Simulation summary

## Σ9(114) boundary in tungsten with chlorine segregated to interstitial site 1
r²SCAN results
volume expansion per unit boundary area: 0.885 Å
specific resistance AR: 1.685 fΩ m²

## reaction in which Al(OH) inserts into the bond between H3Si and SiH2Cl
CCSD(T) at the basis limit results
ΔE‡ for insertion: 98.55 kJ/mol
product energy relative to separated reactants: -65.67 kJ/mol
singlet–triplet gap of the inserting species: 295.92 kJ/mol

## across-type hop 1 of one Si atom along Si³⁺–Ge–Si⁴⁺ at the Si(001)–SiO2 boundary (model A, 118° Si–O–Si bridge with its O replaced by Ge)
r2SCAN (CP2K, relaxed) results
final-state energy relative to the initial state of the hop: -0.590 eV

## the insertion of AlH into H3CH2Si-OH
CCSD(T) (Psi4, jul-cc-pV(D+d)Z) results
ΔE‡ for insertion: 23.20 kJ/mol

## O–Si(IV)–O pathway for silicon migration at the interface between (001) silicon and SiO2 at a strain of +0.7% (model A, around site 19, 144° and 155° Si–O–Si angles)
HSE06 (VASP, on relaxed structures, cutoff ev: 600, fock grid: Normal, force limit: 0.015, mesh: 3) results
final-state energy relative to the initial state of the hop: 1.19 eV

## O/Pd(111) at +1% strain
the mean of r2SCAN and BEEF-vdW results
O adsorption energy at 1/4 ML coverage: -1.45 eV
O adsorption energy (θ = 1/4 → 1/2 ML): -0.72 eV
differential O adsorption energy from 1/2 to 1 ML: 0.51 eV
adsorbate-induced work function change at 1/4 ML: 0.55 eV
perpendicular O vibrational frequency at 1/4 ML: 432 cm-1
E(swapped) − E(unswapped) for the top two layers under oxygen: 0.00 eV per atom

## O on Ti(0001) exposed to 123 L O2 at 400 K
kinetic Monte Carlo on r2SCAN (VASP) results
θO: 0.84 ML

## (11-21) grain boundary in ruthenium doped interstitially with oxygen at position 1
r2SCAN (our DFT code, on a learned potential's structure, mesh ang: 28, transmission mesh ang: 130) results
specific resistance AR: 0.702 fΩ m²

## oxygen on Al(111) at -4.5% strain
the mean of r2SCAN and BEEF-vdW results
O adsorption energy at 1/4 ML coverage: -4.37 eV
O adsorption energy (θ = 1/4 → 1/2 ML): -4.37 eV
differential O adsorption energy from 1/2 to 1 ML: -4.63 eV
adsorbate-induced work function change at 1/4 ML: 0.04 eV
perpendicular O vibrational frequency at 1/4 ML: 428 cm-1
E(swapped) − E(unswapped) for the top two layers under oxygen: 0.00 eV per atom

## Σ5(310) GB in Mo with C substituted at the compressed site
LDA (VASP, on a learned potential's structure) results
E_seg per defect: -2.56 eV

## a Σ5(310) grain boundary in W with F in hole 1
r2SCAN (CP2K, on a learned potential's structure, mesh ang: 28, transmission mesh ang: 130) results
specific resistance AR: 1.456 fΩ m²

## Cu Σ5(210) GB (2× cell) with S_i (site 3) + C_Cu (tight site)
r²SCAN results
E_seg per defect: -0.52 eV
γGB: 0.42 J m⁻²
volume expansion per unit boundary area: 1.11 Å

## arsenic impurity occupying silicon site 1 in plane 5, surrounded by 4 Si, at an amorphous Ti0.50Si0.50 contact on silicon (sample 14)
HSE06 + spin-orbit coupling results
dopant segregation energy referenced to the bulk: -0.42 eV
ΔSBH for electrons: -0.779 eV

## O migration along the O–Si⁴⁺–O path at the Si(001)/SiO2 interface under +2.0% strain (model B, around site 12, Si–O–Si angles 138° and 133°)
HSE results
defect formation energy relative to the atom in c-Si: 4.76 eV
final-state energy relative to the initial state of the hop: -0.470 eV
migration energy barrier: 1.44 eV

## arsenic diffusion via the Si²⁺–O–Si⁴⁺ bridge (across site 21, ∠Si–O–Si = 150°) in Si(001)/SiO2 interface model B strained by -1.2%
HSE results
defect formation energy relative to the atom in c-Si: 3.82 eV
final-state energy relative to the initial state of the hop: 0.340 eV
migration energy barrier: 0.46 eV

## Cs migration along O-Al-O (Al substituting for Si⁴⁺) in amorphous SiO2 (model A, around site 79, Si-O-Si angles 137° and 138°)
HSE results
defect formation energy relative to the atom in c-Si: -11.95 eV
final-state energy relative to the initial state of the hop: 0.220 eV